DFT results

CaMg7O2F12 (Pm) by LDA (remark: doubtful: the cell isn't fully relaxed) => mixing energy relative to Mg$_4$OF$_6$ and Ca$_4$OF$_6$ in the P42/nmc structure 16.00 meV per atom